Compound & System & Method & Remark & Bader charge of the Zr atom [e] & Total Bader charge of the ligands [e] & Outward displacement of the Zr atom [Å] & Length of the Zr atom's shortest bond to the surface [Å] & Number of the Zr atom's remaining bonds to the surface \\
\hline
F-terminated m-ZrO₂(-111) (18.0 F nm⁻²) & top Zr atom (originally bonded to 6 F; already out on the surface, 6.4 Å from its lattice site) carrying 4 CH3 (the surface has 4 F fewer), restructured surface, 1.33 nm² supercell & r²SCAN+rVV10 & the surface has many rebuilt forms, and lower ones may exist; the surface is metastable, as it has a lower form & 2.27 & -1.93 & -0.03 & 2.18 & 1 \\